First-principles data

Crystal & Space group & Case & Method & Remark & log10 of the equilibrium concentration of dissolved Br in atoms per host atom at 100 °C & log10 of the equilibrium concentration of dissolved Br in atoms per host atom at 400 °C & log10 of the equilibrium concentration of dissolved Br in atoms per host atom at 800 °C \\
\hline
W & Pm-3n & interstitial Br, under 1 bar each of HBr and H2, if no compound forms & RPBE on rescaled r2SCAN geometries & not checked against measurements & -135.3 & -77.6 & -50.8 \\
palladium (Pd) & Fm-3m, no. 225 & Br–vacancy complex, equilibrated vacancies, P_Br₂ = 1 bar, provided no compound phase forms & PBEsol on rescaled r2SCAN geometries & not checked against measurements; run without spin, though r2SCAN would give the crystal moments & -17.8 & -11.3 & -8.2 \\